{"compound": "Pd-Ag-Ga compound Pd6Ag3Ga", "space_group": "P2_1/m", "method": "r2SCAN meta-GGA", "mean Bader basin volume (Pd) [Å³]": 16.1, "mean Bader basin volume (Ag) [Å³]": 15.8, "mean Bader basin volume (Ga) [Å³]": 11.2}
{"compound": "calcium gold indium silicide (Ca3AuIn3Si2)", "space_group": "P-62m", "method": "r2SCAN meta-GGA", "mean Bader basin volume (Ca) [Å³]": 14.3, "mean Bader basin volume (Au) [Å³]": 29.1, "mean Bader basin volume (In) [Å³]": 24.4, "mean Bader basin volume (Si) [Å³]": 31.1}
{"compound": "zirconium oxide (Zr3O2)", "space_group": "R-3c", "method": "r2SCAN meta-GGA", "mean Bader basin volume (Zr) [Å³]": 17.1, "mean Bader basin volume (O) [Å³]": 10.3}
{"compound": "cesium lanthanum protactinium sulfide (Cs4La3PaS8)", "space_group": "R-3m", "method": "r2SCAN+rVV10", "mean Bader basin volume (Cs) [Å³]": 37.2, "mean Bader basin volume (La) [Å³]": 22.0, "mean Bader basin volume (Pa) [Å³]": 21.5, "mean Bader basin volume (S) [Å³]": 33.4}
{"compound": "titanium copper silicide (TiCuSi)", "space_group": "P-62m", "method": "r2SCAN meta-GGA", "mean Bader basin volume (Ti) [Å³]": 10.5, "mean Bader basin volume (Cu) [Å³]": 13.2, "mean Bader basin volume (Si) [Å³]": 17.3}
{"compound": "Ba2MgSb2", "space_group": "Ibam", "method": "r2SCAN+rVV10", "mean Bader basin volume (Ba) [Å³]": 31.6, "mean Bader basin volume (Mg) [Å³]": 7.5, "mean Bader basin volume (Sb) [Å³]": 58.3}
{"compound": "strontium silver fluoride (SrAg2F6)", "space_group": "P2_1/m", "method": "r2SCAN meta-GGA", "mean Bader basin volume (Ag) [Å³]": 15.8, "mean Bader basin volume (Sr) [Å³]": 16.2, "mean Bader basin volume (F) [Å³]": 14.1}
{"compound": "barium tin sulfide (Ba2SnS5)", "space_group": "P2_1/c", "method": "r2SCAN+rVV10", "mean Bader basin volume (Ba) [Å³]": 26.3, "mean Bader basin volume (Sn) [Å³]": 17.6, "mean Bader basin volume (S) [Å³]": 29.0}
{"compound": "Rh-Ag-Ga compound Rh2AgGa2", "space_group": "P4/mbm", "method": "r2SCAN meta-GGA", "mean Bader basin volume (Rh) [Å³]": 17.0, "mean Bader basin volume (Ag) [Å³]": 16.7, "mean Bader basin volume (Ga) [Å³]": 11.6}
{"compound": "SrP2O6", "space_group": "P21", "method": "r2SCAN meta-GGA", "mean Bader basin volume (Sr) [Å³]": 17.4, "mean Bader basin volume (P) [Å³]": 2.8, "mean Bader basin volume (O) [Å³]": 17.3}
{"compound": "Pt-Al-Sn compound Pt15AlSn4", "space_group": "P4/mmm", "method": "r2SCAN meta-GGA", "mean Bader basin volume (Pt) [Å³]": 17.4, "mean Bader basin volume (Al) [Å³]": 5.3, "mean Bader basin volume (Sn) [Å³]": 13.5}
{"compound": "K4Pa3USe8", "space_group": "R-3m", "method": "r2SCAN+rVV10", "mean Bader basin volume (K) [Å³]": 21.0, "mean Bader basin volume (Pa) [Å³]": 22.9, "mean Bader basin volume (U) [Å³]": 22.7, "mean Bader basin volume (Se) [Å³]": 36.3}